First-principles data

| Crystal | Space group | Functional | Remark | Magnetic moment [μB/atom] |
|---|---|---|---|---|
| BaZnBi2 | I4/mmm | r2SCAN+rVV10 | - | 0.00 |
| FeNi3Be2 | P4/mmm | r²SCAN | - | 0.61 |
| Li2SrTa2O7 | Cmcm | r²SCAN | - | 0.00 |
| KNa₂BN₂ | No. 139 | r²SCAN | - | 0.00 |
| Ag16Cd8RhSi7O32 | P1 | r2SCANh | the magnetic order is undecided | 0.02 |
| TiNbB₃ | No. 63 | r²SCAN | - | 0.00 |
| Rb₂Pt₂Ge | No. 166 | optB86b-vdW | - | 0.00 |
| TmFe2B2 | I4/mmm | r²SCAN | 4f moments left out | 0.65 |
| La₃Pd₄Ga₇ | No. 12 | r²SCAN | - | 0.00 |
| BiGa35Se36 | P3m1 | HSE06+D3 | - | 0.00 |
| Li₂Pt₃B | No. 212 | r²SCAN | - | 0.00 |
| PbMg₈Cd₁₅S₂₄ | No. 1 | r2SCANh | - | 0.00 |